Relaxed structures from a DFT study of N on Si's site at the Si core of the basal 90° Shockley partial in SiC (P63mc)

They can include metastable forms and reference structures, such as a clean host or a free molecule. Learned potentials proposed many of the starting structures, and made any amorphous part.

The defect in the dipole's cell (C448NSi447, net moment 1 μB), relaxed in r2SCAN:
896
Lattice="19.5527 -20.1928 -1.5565 17.7566 20.1928 1.5522 0 0 12.3107" pbc="T T T"
Si 8.973 -2.387 -0.185
C 8.889 -5.506 -0.061
C 17.575 -17.963 -0.011
Si 19.367 -17.341 -0.008
C 19.454 -15.448 -0.009
Si 15.941 -14.792 -0.006
Si 21.243 -14.823 -0.011
C 15.972 -12.902 -0.008
C 21.284 -12.92 -0.014
Si 14.208 -12.272 -0.006
Si 19.513 -12.286 -0.011
Si 24.853 -12.308 -0.022
C 14.205 -10.399 -0.009
C 19.521 -10.394 -0.012
C 24.866 -10.396 -0.018
Si 12.429 -9.79 -0.009
Si 17.743 -9.764 -0.01
Si 23.086 -9.752 -0.015
Si 28.432 -9.758 -0.021
C 12.412 -7.916 -0.016
C 17.721 -7.871 -0.011
C 23.079 -7.839 -0.014
C 28.441 -7.827 -0.017
Si 8.883 -7.355 -0.032
Si 14.171 -7.282 -0.011
Si 19.491 -7.239 -0.012
Si 24.862 -7.189 -0.015
Si 30.233 -7.202 -0.022
C 14.13 -5.405 -0.009
C 19.438 -5.35 -0.011
C 24.837 -5.272 -0.015
C 30.257 -5.285 -0.027
Si 10.644 -4.888 -0.018
Si 5.407 -4.814 -0.02
Si 15.875 -4.748 -0.008
Si 21.203 -4.705 -0.016
Si 32.073 -4.681 -0.015
Si 26.626 -4.586 0.003
C 10.652 -3.057 -0.009
C 5.488 -2.927 -0.018
C 15.775 -2.856 -0.001
C 21.09 -2.81 -0.02
C 32.149 -2.772 -0.018
C 26.584 -2.617 0.041
Si 13.99 -2.254 0.002
Si 3.786 -2.239 0.011
Si 19.27 -2.198 -0.011
Si 24.661 -2.104 -0.009
Si 30.358 -2.096 -0.037
C 13.787 -0.366 0.026
C 19.063 -0.313 -0.009
C 35.995 -0.301 -0.008
C 4.05 -0.346 0.071
Si 5.929 0.243 0.123
Si 11.993 0.228 0.07
Si 27.189 0.562 0.436
Si 9.406 0.204 1.202
C 8.07 -3.029 1.363
Si 25.09 0.539 1.414
C 8.968 2.095 1.412
C 20.228 -17.979 1.534
Si 22.037 -17.362 1.537
C 22.119 -15.465 1.529
C 16.808 -15.43 1.531
Si 23.919 -14.85 1.521
Si 18.585 -14.806 1.529
C 13.328 -12.879 1.533
C 18.624 -12.91 1.528
C 23.954 -12.938 1.519
Si 16.858 -12.279 1.529
Si 22.179 -12.294 1.524
C 11.55 -10.41 1.532
C 16.861 -10.396 1.528
C 22.192 -10.392 1.524
C 27.539 -10.406 1.518
Si 9.772 -9.811 1.531
Si 15.085 -9.774 1.53
Si 20.409 -9.76 1.527
Si 25.761 -9.751 1.52
C 9.764 -7.946 1.515
C 15.064 -7.892 1.527
C 20.393 -7.86 1.527
C 25.762 -7.827 1.522
Si 11.529 -7.326 1.529
Si 16.825 -7.255 1.529
Si 22.169 -7.222 1.525
Si 27.547 -7.178 1.522
C 6.255 -5.457 1.517
C 11.509 -5.465 1.53
C 16.774 -5.37 1.53
C 22.122 -5.327 1.524
C 27.553 -5.252 1.527
Si 8.028 -4.878 1.459
Si 13.242 -4.787 1.53
Si 18.528 -4.725 1.528
Si 23.896 -4.67 1.521
Si 29.381 -4.648 1.524
C 2.884 -2.871 1.542
C 13.168 -2.896 1.541
C 18.416 -2.832 1.529
C 23.784 -2.774 1.514
C 29.45 -2.752 1.526
Si 6.37 -2.359 1.527
Si 11.396 -2.311 1.526
Si 16.613 -2.216 1.539
Si 21.946 -2.174 1.52
Si 33.105 -2.168 1.525
C 21.711 -0.291 1.509
C 33.333 -0.275 1.493
Si 19.907 0.328 1.528
Si 35.145 0.339 1.521
Si 29.923 0.402 1.536
C 14.387 2.178 1.549
C 19.732 2.22 1.539
Si 5.18 2.797 1.544
Si 10.754 2.757 1.514
Si 16.159 2.821 1.545
Si 21.476 2.863 1.539
C 5.248 4.698 1.534
C 10.689 4.66 1.529
C 16.072 4.712 1.542
C 21.401 4.748 1.548
Si 7.056 5.308 1.507
Si 12.471 5.316 1.538
Si 17.843 5.355 1.544
C 7.077 7.231 1.524
C 12.445 7.228 1.539
C 17.801 7.25 1.545
Si 10.655 7.856 1.535
Si 16.015 7.871 1.543
Si 21.344 7.886 1.548
C 10.658 9.774 1.538
C 16.007 9.766 1.543
C 21.329 9.764 1.545
C 26.644 9.775 1.544
Si 14.229 10.405 1.541
Si 19.558 10.396 1.545
Si 24.867 10.381 1.545
C 24.865 12.249 1.538
C 14.25 12.312 1.543
C 19.571 12.287 1.545
Si 16.038 12.932 1.545
Si 21.346 12.898 1.543
C 16.091 14.828 1.547
C 21.387 14.78 1.544
Si 17.887 15.451 1.549
Si 27.662 -2.076 1.595
C 11.156 -0.421 1.592
C 1.337 -0.316 1.55
C 16.398 -0.33 1.556
Si 3.146 0.302 1.568
Si 14.575 0.285 1.581
C 3.35 2.194 1.551
C 30.09 2.295 1.573
C 24.913 2.392 1.561
Si 31.861 2.899 1.554
Si 26.662 3.005 1.636
C 31.924 4.784 1.551
C 26.665 4.857 1.594
Si 23.151 5.404 1.558
Si 28.428 5.464 1.562
C 23.121 7.282 1.554
C 28.428 7.326 1.551
Si 26.652 7.915 1.557
C 17.997 17.348 1.555
Si 16.246 17.997 1.551
C 6.742 -0.523 1.759
C 28.172 -0.235 1.771
C 8.276 -0.527 2.471
Si 8.807 -2.358 2.906
Si 8.882 -7.342 3.049
C 8.878 -5.482 3.022
Si 24.678 -2.119 3.03
C 24.381 -0.239 2.985
C 30.815 -0.243 3.024
Si 22.549 0.358 3.039
Si 7.941 2.719 2.971
C 7.954 4.642 3.025
C 17.573 -17.962 3.07
Si 19.364 -17.34 3.072
C 19.452 -15.447 3.069
Si 15.951 -14.779 3.071
Si 21.24 -14.822 3.066
C 15.978 -12.895 3.07
C 21.282 -12.919 3.063
Si 14.21 -12.275 3.073
Si 19.511 -12.286 3.067
Si 24.855 -12.311 3.055
C 14.207 -10.403 3.07
C 19.521 -10.394 3.066
C 24.867 -10.398 3.059
Si 12.432 -9.796 3.07
Si 17.742 -9.765 3.068
Si 23.085 -9.755 3.063
Si 28.432 -9.757 3.058
C 12.418 -7.927 3.063
C 17.721 -7.873 3.067
C 23.076 -7.844 3.064
C 28.44 -7.826 3.063
Si 14.174 -7.283 3.065
Si 19.49 -7.24 3.066
Si 24.858 -7.197 3.061
Si 30.233 -7.202 3.069
C 14.134 -5.406 3.064
C 19.436 -5.35 3.067
C 24.83 -5.288 3.058
C 30.258 -5.284 3.077
Si 5.407 -4.819 3.066
Si 10.617 -4.832 3.05
Si 15.875 -4.746 3.069
Si 21.202 -4.706 3.063
Si 32.083 -4.693 3.071
Si 26.619 -4.618 3.058
C 5.493 -2.941 3.074
C 10.574 -2.937 3.056
C 15.773 -2.852 3.076
C 21.085 -2.813 3.061
C 32.176 -2.798 3.077
C 26.565 -2.69 3.051
Si 3.781 -2.248 3.081
Si 13.981 -2.248 3.084
Si 19.269 -2.198 3.068
Si 30.406 -2.106 3.068
C 13.703 -0.366 3.139
C 3.967 -0.35 3.111
C 19.06 -0.313 3.067
C 35.989 -0.3 3.073
Si 5.762 0.24 3.146
Si 0.495 0.322 3.093
Si 17.256 0.311 3.082
Si 32.557 0.364 3.058
C 6.066 2.131 3.067
C 11.665 2.12 3.085
C 17.077 2.204 3.081
C 22.355 2.246 3.083
C 32.713 2.258 3.083
Si 13.457 2.783 3.089
Si 18.833 2.842 3.079
Si 24.068 2.932 3.106
Si 34.486 2.873 3.081
Si 29.282 3.004 3.105
C 13.38 4.681 3.079
C 18.747 4.729 3.083
C 24.032 4.802 3.11
C 29.303 4.856 3.093
Si 9.759 5.28 3.063
Si 15.16 5.335 3.082
Si 20.507 5.372 3.087
Si 31.073 5.44 3.089
Si 25.782 5.451 3.124
C 9.758 7.209 3.073
C 15.124 7.239 3.082
C 20.467 7.261 3.087
C 25.77 7.314 3.103
Si 7.978 7.865 3.066
Si 13.334 7.862 3.08
Si 18.686 7.877 3.084
Si 23.995 7.903 3.094
Si 29.312 7.921 3.09
C 13.332 9.769 3.081
C 18.673 9.765 3.083
C 23.983 9.769 3.085
Si 11.553 10.422 3.078
Si 16.899 10.4 3.082
Si 22.211 10.389 3.084
C 11.567 12.346 3.08
C 16.918 12.299 3.083
C 22.216 12.269 3.082
Si 18.698 12.919 3.084
Si 23.99 12.866 3.076
Si 13.364 12.955 3.08
C 18.75 14.809 3.086
C 13.407 14.856 3.081
Si 20.536 15.427 3.085
Si 15.216 15.471 3.085
C 15.318 17.37 3.088
Si 18.905 17.98 3.095
Si 11.823 0.22 3.186
C 27.534 2.384 3.167
Si 27.873 0.57 3.445
Si 8.338 0.213 4.293
C 8.056 -3.008 4.496
Si 29.969 0.54 4.494
C 8.796 2.081 4.502
C 20.225 -17.978 4.61
Si 22.033 -17.359 4.612
C 22.117 -15.464 4.604
C 16.804 -15.432 4.61
Si 18.583 -14.808 4.609
Si 23.918 -14.849 4.596
C 13.324 -12.889 4.612
C 18.623 -12.912 4.607
C 23.953 -12.938 4.595
Si 16.857 -12.28 4.609
Si 22.178 -12.295 4.601
C 11.55 -10.414 4.61
C 16.86 -10.396 4.608
C 22.191 -10.394 4.602
C 27.539 -10.408 4.594
Si 9.774 -9.812 4.605
Si 15.085 -9.774 4.608
Si 20.409 -9.76 4.604
Si 25.76 -9.753 4.598
C 9.766 -7.948 4.588
C 15.063 -7.89 4.606
C 20.393 -7.859 4.605
C 25.759 -7.83 4.601
Si 11.528 -7.324 4.592
Si 16.825 -7.255 4.606
Si 22.169 -7.223 4.603
Si 27.543 -7.178 4.603
C 6.256 -5.464 4.599
C 11.507 -5.459 4.583
C 16.773 -5.37 4.608
C 22.124 -5.325 4.602
C 27.532 -5.247 4.609
Si 8.02 -4.869 4.558
Si 13.248 -4.798 4.604
Si 18.528 -4.725 4.606
Si 23.902 -4.671 4.597
Si 29.335 -4.601 4.602
C 2.886 -2.865 4.622
C 13.182 -2.918 4.612
C 18.416 -2.832 4.608
C 23.806 -2.768 4.586
C 29.329 -2.624 4.6
Si 11.415 -2.365 4.626
Si 6.374 -2.3 4.609
Si 16.615 -2.217 4.614
Si 21.952 -2.173 4.596
Si 33.122 -2.172 4.609
Si 27.367 -2.07 4.648
C 1.348 -0.316 4.643
C 16.413 -0.33 4.621
C 21.703 -0.293 4.58
C 33.359 -0.28 4.61
Si 14.601 0.287 4.639
Si 19.901 0.327 4.602
Si 35.153 0.339 4.62
Si 25.093 0.387 4.57
C 3.364 2.189 4.635
C 14.402 2.18 4.622
C 19.727 2.219 4.619
C 24.959 2.284 4.632
C 30.148 2.393 4.627
Si 10.685 2.685 4.598
Si 5.2 2.782 4.628
Si 16.167 2.824 4.62
Si 21.471 2.863 4.623
Si 31.895 2.939 4.623
C 10.656 4.62 4.609
C 5.255 4.688 4.615
C 16.076 4.714 4.62
C 21.4 4.748 4.628
C 31.943 4.812 4.625
Si 7.063 5.295 4.586
Si 12.454 5.296 4.615
Si 17.845 5.356 4.622
Si 23.149 5.411 4.64
Si 28.428 5.449 4.641
C 7.08 7.223 4.601
C 12.436 7.217 4.616
C 17.802 7.251 4.622
C 23.12 7.285 4.634
C 28.428 7.315 4.63
Si 10.653 7.856 4.612
Si 16.016 7.871 4.62
Si 21.343 7.887 4.628
Si 26.653 7.905 4.641
C 10.657 9.775 4.615
C 16.008 9.766 4.62
C 21.329 9.764 4.623
C 26.643 9.767 4.625
Si 14.23 10.406 4.619
Si 19.558 10.396 4.623
Si 24.869 10.38 4.623
C 14.25 12.314 4.619
C 19.57 12.286 4.623
C 24.867 12.252 4.615
Si 16.039 12.932 4.622
Si 21.346 12.896 4.622
C 16.092 14.827 4.623
C 21.386 14.778 4.623
Si 17.888 15.452 4.626
C 17.997 17.351 4.632
Si 16.245 17.996 4.629
C 6.591 -0.403 4.688
C 26.836 -0.245 4.714
Si 3.172 0.298 4.668
Si 26.669 2.979 4.683
C 26.665 4.834 4.663
C 11.026 -0.535 4.836
C 9.483 -0.555 5.512
Si 8.973 -2.387 5.97
C 17.57 -17.964 6.147
Si 19.364 -17.342 6.15
C 19.452 -15.449 6.147
Si 15.938 -14.794 6.148
Si 21.242 -14.824 6.145
C 15.97 -12.904 6.147
C 21.283 -12.921 6.142
Si 14.206 -12.276 6.148
Si 19.512 -12.287 6.144
Si 24.853 -12.309 6.133
C 14.205 -10.402 6.147
C 19.521 -10.395 6.144
C 24.865 -10.398 6.138
Si 12.43 -9.792 6.146
Si 17.743 -9.764 6.146
Si 23.083 -9.756 6.141
Si 28.432 -9.759 6.135
C 12.412 -7.918 6.139
C 17.721 -7.872 6.145
C 23.074 -7.846 6.142
C 28.44 -7.83 6.139
Si 8.883 -7.356 6.123
Si 14.171 -7.282 6.145
Si 19.491 -7.24 6.144
Si 24.855 -7.201 6.14
Si 30.233 -7.205 6.132
C 8.889 -5.506 6.094
C 14.131 -5.405 6.147
C 19.437 -5.35 6.145
C 24.824 -5.292 6.142
C 30.258 -5.289 6.126
Si 10.644 -4.888 6.137
Si 5.407 -4.814 6.135
Si 15.875 -4.748 6.148
Si 21.203 -4.706 6.141
Si 32.076 -4.686 6.139
C 10.652 -3.057 6.146
C 5.487 -2.927 6.137
C 21.09 -2.81 6.139
C 32.157 -2.782 6.134
Si 19.27 -2.198 6.147
Si 30.366 -2.098 6.13
C 24.256 -0.266 6.102
C 30.661 -0.207 6.092
Si 22.505 0.348 6.133
Si 32.491 0.374 6.13
C 11.691 2.121 6.141
Si 7.952 2.723 6.09
C 7.958 4.645 6.124
Si 9.76 5.283 6.143
C 9.759 7.211 6.15
Si 7.978 7.864 6.143
Si 26.612 -4.628 6.165
C 15.776 -2.856 6.154
C 26.546 -2.71 6.208
Si 13.99 -2.254 6.157
Si 3.786 -2.239 6.167
Si 24.646 -2.127 6.152
C 13.788 -0.366 6.181
C 4.049 -0.346 6.227
C 19.064 -0.313 6.152
C 35.993 -0.301 6.159
Si 11.993 0.228 6.225
Si 0.487 0.323 6.172
Si 17.248 0.311 6.165
C 6.097 2.14 6.184
C 17.074 2.203 6.163
C 22.36 2.242 6.158
C 27.525 2.345 6.211
C 32.698 2.259 6.161
Si 13.469 2.795 6.152
Si 18.832 2.84 6.161
Si 24.084 2.92 6.167
Si 34.479 2.87 6.162
Si 29.273 2.951 6.173
C 13.384 4.688 6.155
C 18.746 4.728 6.162
C 24.038 4.788 6.175
C 29.296 4.82 6.176
Si 15.163 5.339 6.156
Si 20.506 5.37 6.166
Si 25.799 5.403 6.214
Si 31.065 5.427 6.165
C 15.125 7.24 6.158
C 20.466 7.259 6.165
C 25.779 7.282 6.189
Si 13.335 7.861 6.154
Si 18.685 7.877 6.162
Si 24.001 7.891 6.174
Si 29.311 7.915 6.168
C 13.334 9.766 6.156
C 18.673 9.765 6.161
C 23.988 9.761 6.163
Si 11.555 10.416 6.155
Si 16.899 10.4 6.16
Si 22.214 10.385 6.162
C 11.573 12.333 6.157
C 16.917 12.299 6.161
C 22.218 12.266 6.16
Si 18.698 12.919 6.162
Si 23.991 12.863 6.156
Si 13.367 12.951 6.16
C 13.414 14.85 6.163
C 18.75 14.81 6.164
Si 20.536 15.43 6.164
Si 15.22 15.468 6.164
C 15.329 17.366 6.168
Si 18.906 17.98 6.176
Si 5.929 0.243 6.278
Si 27.193 0.527 6.384
Si 9.406 0.204 7.356
C 8.07 -3.029 7.518
C 28.212 -0.362 7.52
Si 8.028 -4.878 7.614
Si 25.119 0.508 7.566
C 8.968 2.095 7.567
C 20.226 -17.98 7.691
Si 22.036 -17.363 7.692
C 22.118 -15.466 7.685
C 16.801 -15.433 7.686
Si 23.919 -14.851 7.676
Si 18.581 -14.808 7.684
C 13.325 -12.887 7.689
C 18.622 -12.912 7.683
C 23.953 -12.939 7.675
Si 16.856 -12.281 7.684
Si 22.178 -12.295 7.68
C 11.55 -10.414 7.686
C 16.86 -10.397 7.684
C 22.191 -10.394 7.681
C 27.54 -10.407 7.674
Si 9.773 -9.811 7.684
Si 15.085 -9.776 7.685
Si 20.409 -9.761 7.683
Si 25.76 -9.753 7.676
C 9.765 -7.946 7.67
C 15.064 -7.893 7.682
C 20.392 -7.861 7.683
C 25.761 -7.831 7.678
Si 11.53 -7.326 7.683
Si 16.825 -7.256 7.684
Si 22.168 -7.224 7.681
Si 27.547 -7.185 7.682
C 6.256 -5.458 7.672
C 11.509 -5.465 7.685
C 16.773 -5.37 7.686
C 22.12 -5.33 7.681
C 27.554 -5.265 7.688
Si 13.242 -4.787 7.685
Si 18.528 -4.725 7.684
Si 23.894 -4.675 7.681
Si 29.385 -4.661 7.681
C 2.884 -2.871 7.698
C 13.168 -2.896 7.696
C 18.415 -2.832 7.686
C 23.782 -2.779 7.683
C 29.456 -2.776 7.684
Si 6.37 -2.359 7.682
Si 11.396 -2.311 7.681
Si 16.613 -2.216 7.695
Si 21.946 -2.176 7.684
Si 33.1 -2.171 7.682
Si 27.654 -2.107 7.692
C 11.156 -0.421 7.747
C 1.337 -0.316 7.709
C 16.397 -0.331 7.712
C 21.71 -0.294 7.687
C 33.32 -0.276 7.68
Si 3.146 0.302 7.724
Si 14.574 0.285 7.737
Si 19.906 0.327 7.696
Si 35.136 0.338 7.692
Si 29.867 0.409 7.677
C 3.35 2.194 7.707
C 14.386 2.178 7.704
C 19.735 2.219 7.699
C 30.071 2.296 7.716
C 24.937 2.352 7.72
Si 5.18 2.796 7.7
Si 10.754 2.757 7.669
Si 16.158 2.821 7.701
Si 21.48 2.862 7.7
Si 31.85 2.895 7.7
C 5.248 4.697 7.69
C 10.689 4.66 7.685
C 16.071 4.712 7.698
C 21.402 4.746 7.706
C 31.919 4.78 7.704
Si 7.056 5.308 7.662
Si 12.471 5.316 7.693
Si 17.842 5.355 7.7
Si 23.154 5.397 7.716
Si 28.431 5.438 7.718
C 7.078 7.231 7.679
C 12.445 7.227 7.694
C 17.8 7.25 7.7
C 23.121 7.275 7.71
C 28.426 7.307 7.707
Si 10.655 7.855 7.691
Si 16.014 7.87 7.698
Si 21.345 7.884 7.704
Si 26.656 7.906 7.715
C 10.658 9.774 7.693
C 16.007 9.766 7.699
C 21.331 9.762 7.701
C 26.646 9.769 7.7
Si 14.229 10.404 7.697
Si 19.559 10.395 7.7
Si 24.87 10.378 7.7
C 24.867 12.246 7.693
C 14.249 12.311 7.699
C 19.572 12.286 7.7
Si 16.038 12.932 7.701
Si 21.347 12.897 7.699
C 16.091 14.826 7.704
C 21.387 14.779 7.699
Si 17.887 15.451 7.705
C 17.997 17.348 7.712
Si 16.247 17.996 7.709
Si 26.716 2.854 7.811
C 26.696 4.76 7.777
C 6.743 -0.523 7.914
C 8.276 -0.527 8.626
Si 8.807 -2.358 9.061
Si 7.941 2.719 9.126
C 17.565 -17.963 9.223
Si 19.36 -17.341 9.226
C 19.449 -15.448 9.224
Si 15.948 -14.781 9.227
Si 21.239 -14.822 9.222
C 15.976 -12.897 9.225
C 21.282 -12.92 9.219
Si 14.208 -12.277 9.228
Si 19.511 -12.287 9.222
Si 24.855 -12.311 9.211
C 14.207 -10.404 9.224
C 19.52 -10.395 9.222
C 24.867 -10.398 9.216
Si 12.432 -9.796 9.223
Si 17.742 -9.766 9.223
Si 23.086 -9.754 9.218
Si 28.432 -9.758 9.215
C 12.418 -7.927 9.217
C 17.72 -7.873 9.223
C 23.079 -7.842 9.219
C 28.44 -7.828 9.222
Si 8.883 -7.342 9.203
Si 14.173 -7.284 9.22
Si 19.49 -7.241 9.222
Si 24.862 -7.194 9.217
Si 30.234 -7.206 9.226
C 8.878 -5.481 9.177
C 14.133 -5.406 9.22
C 19.436 -5.351 9.223
C 24.838 -5.28 9.216
C 30.259 -5.293 9.234
Si 5.408 -4.819 9.221
Si 10.617 -4.832 9.205
Si 15.875 -4.746 9.225
Si 21.201 -4.707 9.22
Si 32.077 -4.688 9.225
Si 26.629 -4.603 9.218
C 5.493 -2.941 9.229
C 10.575 -2.937 9.211
C 15.772 -2.853 9.231
C 21.084 -2.816 9.22
C 32.162 -2.787 9.231
C 26.588 -2.655 9.21
Si 3.781 -2.248 9.236
Si 13.981 -2.248 9.24
Si 19.268 -2.2 9.226
Si 24.698 -2.117 9.191
Si 30.381 -2.105 9.224
C 19.056 -0.315 9.227
C 35.987 -0.3 9.235
C 24.45 -0.237 9.16
C 30.689 -0.222 9.21
Si 17.254 0.311 9.24
Si 22.581 0.359 9.205
Si 32.491 0.369 9.224
C 6.067 2.131 9.222
C 11.664 2.12 9.241
C 17.077 2.204 9.237
C 22.372 2.244 9.239
C 32.693 2.258 9.238
Si 13.456 2.783 9.244
Si 18.832 2.842 9.235
Si 34.474 2.87 9.235
C 7.954 4.642 9.18
C 13.379 4.681 9.235
C 18.745 4.729 9.238
Si 9.759 5.28 9.219
Si 15.16 5.335 9.237
Si 20.505 5.372 9.242
Si 31.07 5.431 9.245
C 9.758 7.209 9.228
C 15.123 7.239 9.237
C 20.465 7.26 9.242
Si 7.978 7.864 9.222
Si 13.334 7.862 9.236
Si 18.685 7.878 9.239
Si 24 7.895 9.247
Si 29.311 7.914 9.244
C 13.332 9.768 9.236
C 18.673 9.765 9.238
C 23.987 9.763 9.24
Si 11.553 10.421 9.233
Si 16.899 10.4 9.238
Si 22.214 10.387 9.239
C 11.567 12.344 9.235
C 16.917 12.299 9.239
C 22.218 12.267 9.237
Si 18.698 12.918 9.24
Si 23.991 12.866 9.231
Si 13.363 12.955 9.237
C 18.75 14.809 9.242
C 13.406 14.856 9.238
Si 20.536 15.427 9.241
Si 15.215 15.471 9.241
C 15.316 17.371 9.245
C 3.969 -0.35 9.266
C 13.702 -0.366 9.294
Si 5.763 0.24 9.302
Si 11.822 0.22 9.342
Si 0.494 0.322 9.251
Si 24.091 2.924 9.263
Si 29.296 2.991 9.27
C 24.04 4.793 9.262
C 29.296 4.839 9.254
Si 25.797 5.419 9.278
C 25.777 7.292 9.254
Si 18.905 17.98 9.251
C 27.632 2.168 9.486
N 28.048 0.751 10.068
Si 8.338 0.213 10.448
Si 29.802 0.601 10.623
C 9.765 -7.947 10.742
Si 11.528 -7.324 10.747
C 11.507 -5.459 10.738
Si 8.02 -4.869 10.713
C 8.056 -3.008 10.652
C 23.817 -2.762 10.743
Si 21.959 -2.174 10.75
C 21.713 -0.294 10.73
Si 25.218 0.424 10.725
C 8.796 2.081 10.657
Si 7.063 5.295 10.742
C 20.225 -17.978 10.763
Si 22.033 -17.359 10.766
C 22.117 -15.464 10.759
C 16.803 -15.433 10.765
Si 18.583 -14.808 10.764
Si 23.918 -14.849 10.751
C 13.325 -12.886 10.768
C 18.623 -12.912 10.762
C 23.953 -12.937 10.75
Si 16.857 -12.28 10.764
Si 22.178 -12.293 10.757
C 11.55 -10.41 10.763
C 16.86 -10.396 10.763
C 22.192 -10.392 10.758
C 27.539 -10.408 10.751
Si 9.773 -9.811 10.759
Si 15.085 -9.774 10.763
Si 20.41 -9.759 10.76
Si 25.761 -9.751 10.754
C 15.062 -7.89 10.761
C 20.395 -7.858 10.76
C 25.761 -7.826 10.757
Si 16.824 -7.255 10.762
Si 22.172 -7.22 10.758
Si 27.543 -7.172 10.759
C 6.256 -5.464 10.754
C 16.772 -5.37 10.763
C 22.129 -5.323 10.757
C 27.535 -5.235 10.766
Si 13.248 -4.798 10.759
Si 18.527 -4.726 10.762
Si 23.907 -4.662 10.752
Si 29.337 -4.603 10.756
C 2.886 -2.865 10.777
C 13.182 -2.918 10.767
C 18.413 -2.833 10.764
C 29.34 -2.637 10.751
Si 11.415 -2.365 10.781
Si 6.375 -2.3 10.765
Si 16.613 -2.217 10.77
Si 33.111 -2.168 10.762
Si 27.438 -1.987 10.774
C 6.592 -0.403 10.843
C 1.352 -0.317 10.797
C 16.41 -0.331 10.777
C 33.326 -0.276 10.759
Si 3.174 0.298 10.823
Si 14.599 0.287 10.794
Si 19.906 0.327 10.754
Si 35.136 0.34 10.772
C 3.364 2.188 10.79
C 14.402 2.18 10.777
C 19.731 2.219 10.771
C 24.98 2.302 10.795
C 30.143 2.396 10.796
Si 10.684 2.685 10.753
Si 5.2 2.782 10.783
Si 16.166 2.824 10.775
Si 21.474 2.864 10.773
Si 31.889 2.937 10.783
C 10.656 4.62 10.764
C 5.255 4.687 10.77
C 16.075 4.714 10.775
C 21.4 4.749 10.78
C 26.677 4.821 10.821
C 31.938 4.809 10.784
Si 12.454 5.296 10.771
Si 17.844 5.356 10.776
Si 23.147 5.412 10.788
Si 28.432 5.446 10.801
C 7.08 7.223 10.757
C 12.437 7.216 10.772
C 17.801 7.251 10.777
C 23.118 7.286 10.785
C 28.43 7.313 10.787
Si 10.653 7.856 10.768
Si 16.015 7.871 10.775
Si 21.343 7.888 10.781
Si 26.654 7.908 10.788
C 10.658 9.774 10.771
C 16.007 9.767 10.776
C 21.329 9.765 10.778
C 26.644 9.769 10.776
Si 14.229 10.407 10.774
Si 19.558 10.396 10.777
Si 24.87 10.381 10.777
C 14.249 12.315 10.776
C 19.57 12.286 10.778
C 24.867 12.252 10.77
Si 16.038 12.933 10.777
Si 21.346 12.896 10.777
C 16.09 14.829 10.78
C 21.387 14.778 10.777
Si 17.887 15.453 10.781
C 17.996 17.351 10.788
Si 16.243 17.997 10.785
C 27.108 -0.067 10.914
Si 26.699 2.96 10.888
C 11.026 -0.535 10.991
C 9.483 -0.555 11.668
C 24.302 -0.247 12.224
C 30.562 -0.195 12.208
Si 7.952 2.723 12.245
Si 0.488 0.323 12.322
Si 17.248 0.311 12.318
Si 22.53 0.353 12.265
Si 32.456 0.381 12.269
C 6.097 2.14 12.339
C 11.691 2.121 12.296
C 17.074 2.204 12.316
C 22.359 2.245 12.306
C 32.694 2.262 12.317
Si 13.468 2.795 12.307
Si 18.832 2.84 12.313
Si 24.075 2.937 12.317
Si 34.477 2.869 12.318
C 7.958 4.645 12.28
C 13.384 4.688 12.31
C 18.746 4.728 12.316
C 24.034 4.804 12.322
C 29.298 4.829 12.34
Si 9.76 5.283 12.298
Si 15.163 5.339 12.312
Si 20.506 5.372 12.319
Si 25.788 5.44 12.35
Si 31.067 5.43 12.325
C 9.759 7.212 12.305
C 15.125 7.24 12.313
C 20.466 7.261 12.319
C 25.773 7.306 12.33
Si 7.978 7.864 12.299
Si 13.335 7.86 12.31
Si 18.685 7.878 12.317
Si 23.997 7.9 12.324
Si 29.312 7.921 12.323
C 13.334 9.766 12.311
C 18.673 9.765 12.316
C 23.985 9.767 12.317
Si 11.555 10.416 12.311
Si 16.898 10.4 12.315
Si 22.212 10.388 12.317
C 11.573 12.333 12.314
C 16.917 12.3 12.316
C 22.217 12.268 12.315
Si 18.698 12.919 12.317
Si 23.991 12.864 12.31
Si 13.366 12.954 12.316
C 18.75 14.81 12.319
C 13.411 14.856 12.319
Si 20.536 15.43 12.319
Si 15.218 15.471 12.32
C 15.321 17.37 12.324
Si 18.907 17.981 12.33
C 27.524 2.373 12.445
Si 29.271 2.96 12.355
